DFT results

Task: estimate the DFT (r2SCAN) result for F trapped at a vacancy of Ti in TiAlN2 (I41/amd) (F next to 2 Ti and 5 N and 1 Al, one Al atom moved from its own site to a site of Ti) (remark: not checked against measurements; the lone vacancy reconstructs, with one Al atom moved from its own site to a site of Ti).
Answer: ZPE-uncorrected E_bind(F_i–vacancy) with attraction taken as positive 1.48 eV and interstitial F–vacancy binding energy including zero-point energy (positive = attractive) 1.47 eV

Q: What does PBEsol on rescaled r²SCAN geometries give for fluorine trapped by the tantalum vacancy in Ta2N (P-31m, #162) (F with 3 Ta and 3 N neighbors) (remark: not checked against measurements)?
A: The ZPE-uncorrected E_bind(F_i–vacancy) with attraction taken as positive is 2.64 eV and the F–vacancy binding energy (relative to interstitial F, positive for attraction, with r2SCAN ZPE correction) is 2.66 eV.

Task: estimate the DFT (r2SCAN) result for fluorine trapped by the gold vacancy in AuAl2 (Fm-3m, #225) (F at a site neighboring 2 Al) (remark: not checked against measurements).
Answer: ZPE-uncorrected E_bind(F_i–vacancy) with attraction taken as positive 1.90 eV and interstitial F–vacancy binding energy including zero-point energy (positive = attractive) 1.91 eV

Task: estimate the RPBE on rescaled r²SCAN geometries result for the bound vacancy–fluorine pair in Ag (Fm-3m, #225) (F at a site neighboring 12 Ag) (remark: not checked against measurements; it has a very soft mode at the vacancy, so its vibrations are rough).
Answer: F–vacancy binding energy (relative to interstitial F, positive for attraction, with r2SCAN ZPE correction) 1.14 eV